Relaxed structures from a DFT study of these cases:
- a C dangling bond (backed by three C, a C on a Si site of the top layer) with Al in place of the C near the interface of SiO2 on the polar faces of 4H-SiC (model 4)
- a C dangling bond (backed by three C, a C on a Si site of the top layer) near the interface of SiO2 on the polar faces of 4H-SiC (model 4)

They can include metastable forms and reference structures, such as a clean host or a free molecule. Learned potentials proposed many of the starting structures, and made any amorphous part.

A periodic cell (AlC91H7O62Si118), relaxed in HSE06:
279
Lattice="11.0972 0 0 -0.4268 11.089 0 -0.2095 -0.4619 25.8273" pbc="T T T"
C 10.213 9.21 0.565
C 1.643 0.391 0.73
C 9.735 1.122 0.732
C 6.707 1.916 0.7
C 0.759 3.329 0.727
C 8.882 4.122 0.659
C 7.173 9.959 0.68
C 3.767 2.572 0.848
C 5.92 4.712 0.819
C 2.943 5.532 0.796
C -0.043 6.28 0.778
C 8.045 7.029 0.805
C 5.068 7.734 0.843
C 2.183 8.562 0.776
C 4.178 10.664 0.762
Si 6.315 0.149 1.267
Si 8.447 2.372 1.308
Si 1.68 6.79 1.323
Si 9.768 7.519 1.324
Si 0.803 9.744 1.325
Si 8.917 10.456 1.264
Si 3.347 0.84 1.394
Si 0.348 1.607 1.36
Si 2.476 3.815 1.373
Si 10.592 4.569 1.355
Si 7.624 5.302 1.39
Si 4.644 6.002 1.378
Si 6.769 8.238 1.395
Si 5.443 3.055 1.533
Si 3.84 8.97 1.533
C 6.351 0.127 3.203
C 0.363 1.598 3.246
C 8.469 2.349 3.22
C 10.602 4.556 3.247
C 1.664 6.79 3.234
C 9.765 7.523 3.228
C 0.795 9.725 3.226
C 8.911 10.459 3.187
C 3.355 0.845 3.28
C 2.49 3.811 3.269
C 7.623 5.292 3.276
C 4.656 6.015 3.276
C 6.776 8.256 3.275
C 5.476 3.058 3.365
C 3.81 8.986 3.364
Si 9.748 1.102 3.845
Si 1.642 0.362 3.876
Si 6.779 1.831 3.894
Si 3.759 2.572 3.923
Si 0.782 3.323 3.88
Si 8.903 4.06 3.881
Si 5.924 4.796 3.923
Si 2.933 5.54 3.876
Si -0.053 6.29 3.855
Si 8.062 7.023 3.879
Si 5.086 7.741 3.922
Si 2.075 8.498 3.893
Si 10.183 9.238 3.855
Si 7.203 9.985 3.853
Si 4.231 10.727 3.905
C 9.751 1.102 5.742
C -0.058 6.282 5.745
C 10.183 9.242 5.745
C 7.201 9.984 5.748
C 1.647 0.366 5.763
C 6.779 1.835 5.783
C 3.776 2.576 5.796
C 0.787 3.318 5.764
C 8.905 4.054 5.765
C 5.924 4.797 5.795
C 2.931 5.54 5.761
C 8.056 7.018 5.764
C 5.075 7.753 5.791
C 2.072 8.502 5.771
C 4.225 10.726 5.785
Si 8.056 0.607 6.405
Si 5.069 1.353 6.427
Si 2.069 2.095 6.407
Si 10.18 2.822 6.397
Si 7.206 3.561 6.413
Si 4.209 4.303 6.404
Si 1.219 5.046 6.379
Si 9.334 5.782 6.385
Si 6.349 6.522 6.41
Si 3.358 7.266 6.394
Si 0.363 8.008 6.386
Si 8.476 8.749 6.381
Si 5.502 9.486 6.407
Si 2.509 10.229 6.394
Si 10.607 10.967 6.382
C -0.06 -0.116 8.272
C 8.055 0.607 8.299
C 5.071 1.349 8.325
C 2.076 2.105 8.297
C 10.18 2.82 8.298
C 7.207 3.561 8.307
C 4.214 4.297 8.288
C 1.22 5.045 8.261
C 9.328 5.78 8.274
C 6.336 6.522 8.289
C 3.358 7.265 8.277
C 0.363 8.009 8.276
C 8.472 8.748 8.271
C 5.501 9.485 8.302
C 2.512 10.231 8.281
Si 1.654 0.378 8.89
Si 9.754 1.094 8.935
Si 6.784 1.839 8.941
Si 3.786 2.582 8.94
Si 0.785 3.334 8.914
Si 8.915 4.06 8.931
Si 5.919 4.793 8.909
Si 2.93 5.532 8.879
Si -0.06 6.271 8.882
Si 8.042 7.017 8.883
Si 5.061 7.76 8.915
Si 2.081 8.502 8.888
Si 10.177 9.252 8.885
Si 7.208 9.977 8.933
Si 4.217 10.705 8.938
C 2.932 5.526 10.741
C 8.036 7.019 10.746
C 1.657 0.386 10.755
C 9.752 1.088 10.838
C 6.794 1.835 10.833
C 3.791 2.576 10.85
C 0.774 3.342 10.803
C 8.917 4.067 10.834
C 5.916 4.792 10.787
C -0.057 6.272 10.752
C 5.057 7.758 10.805
C 2.079 8.502 10.761
C 10.178 9.258 10.756
C 7.21 9.979 10.832
C 4.222 10.69 10.838
Si 1.657 6.765 11.344
Si 9.756 7.518 11.313
Si 0.796 9.749 11.348
Si 3.356 0.82 11.442
Si 0.369 1.605 11.406
Si 2.477 3.829 11.42
Si 7.617 5.302 11.409
Si 4.624 6.023 11.39
Si 6.775 8.252 11.422
Si 6.357 0.115 11.48
Si 8.5 2.344 11.488
Si 5.53 3.073 11.454
Si 10.612 4.59 11.494
Si 3.761 8.96 11.479
Si 8.913 10.444 11.511
C 9.745 7.521 13.124
C 1.673 6.756 13.178
C 0.793 9.777 13.183
C 3.346 0.743 13.342
C 0.372 1.612 13.262
C 2.419 3.868 13.299
C 7.598 5.324 13.286
C 4.602 6.008 13.257
C 6.779 8.245 13.311
C 6.353 0.119 13.38
C 8.531 2.354 13.405
C 5.606 3.085 13.355
C 3.742 8.914 13.445
C 10.603 4.636 13.494
C 8.92 10.412 13.531
Al 3.786 2.577 13.661
Si 8.115 7.035 13.81
Si 1.629 0.356 13.863
Si 5.887 4.819 13.886
Si 2.892 5.544 13.864
Si -0.012 6.498 13.918
Si 5.093 7.682 13.915
Si 1.877 8.445 13.918
Si 10.328 9.094 13.927
Si 9.807 1.1 13.985
Si 6.832 1.852 14.004
Si 0.783 3.323 13.956
Si 8.857 4.136 14.01
Si 4.201 10.657 13.965
Si 7.139 9.934 14.053
C 0.362 8.022 15.144
O 8.45 6.997 15.422
O 1.48 0.433 15.511
O 5.683 4.922 15.514
O 2.82 5.503 15.499
O 5.37 7.507 15.534
O 10.052 1.191 15.621
O 6.987 1.894 15.637
O 0.854 3.02 15.595
O 8.599 4.369 15.636
O 4.253 10.601 15.608
O 6.776 9.846 15.683
Si 0.457 1.533 16.161
H 0.355 8.071 16.224
Si 8.466 5.765 16.478
Si 5.622 6.221 16.5
Si 5.458 10.176 16.609
Si 2.911 5.516 17.106
Si 6.739 1.821 17.225
O 7.058 6.049 17.287
O 9.795 5.753 17.386
O 5.526 2.835 17.538
O 1.457 6.1 17.544
O 4.32 6.275 17.47
O 6.246 0.335 17.555
O 0.56 1.46 17.748
O 3.223 4.109 17.846
O 4.882 9.176 17.773
O 8.006 2.001 18.227
Si -0.017 6.217 18.228
Si 4.485 3.424 18.615
O -0.343 7.771 18.564
O 10.506 10.387 19.132
Si 0.243 0.878 19.215
Si 4.58 9.617 19.316
O 3.938 -0.265 19.46
O 3.756 2.289 19.456
O 0.044 5.255 19.549
O 5.417 4.299 19.635
Si -0.019 8.957 19.613
O 10.117 1.768 19.809
Si 8.499 1.959 19.785
O 1.58 9.008 19.762
O 5.951 10 20.022
O 1.595 0.95 20.103
Si 3.213 0.98 20.179
O 2.248 6.47 20.243
O 4.021 8.368 20.192
O 7.928 3.371 20.382
Si 2.524 8.023 20.628
O 7.953 0.759 20.743
Si 6.448 3.895 20.832
Si 1.074 5.465 20.759
O 8.245 9.278 20.954
O 10.565 8.497 21.078
Si 7.058 10.345 21.101
O 1.785 4.162 21.409
O 5.804 2.619 21.579
O 3.652 1.108 21.745
O 8.577 6.758 21.738
O 6.551 5.152 21.84
Si 9.153 8.266 21.805
O 0.381 6.189 22.029
O 2.14 8.21 22.206
Si 4.576 2.187 22.509
O 6.541 10.069 22.617
Si 7.482 6.107 22.744
O 3.788 3.536 22.928
Si 2.432 4.372 22.898
Si 1.378 7.026 23.025
O 2.59 5.949 23.304
O 6.627 7.377 23.373
O 9.198 8.57 23.41
Si 6.238 8.941 23.744
O 5.202 1.577 23.881
O 8.214 5.171 23.89
O 4.634 9.032 23.974
O 0.969 1.423 24.134
O 7.655 2.55 24.072
O 10.121 3.275 24.112
O 1.487 3.902 24.093
O -0.013 10.056 24.095
O 2.967 -0.341 24.169
O 0.333 7.468 24.179
Si 10.379 8.679 24.525
Si 8.646 3.739 24.591
Si 1.469 0.004 24.703
Si 0.467 2.846 24.707
Si 6.267 2.286 24.875
Si 3.461 9.625 24.9
O 7.029 9.443 25.068
O 5.743 3.84 25.247
O 2.448 8.335 25.233
H 9.536 0.675 25.461
H 2.765 5.078 25.533
H -0.251 5.806 25.512
H 7.796 6.559 25.543
H 3.626 2.121 25.583
H 4.796 7.282 25.579
